When Hg3 Pb1 Se1 Te3 (R3m, #160) is calculated with HSE06 hybrid DFT, the ΔE$_{f}$ is -0.26 eV per atom.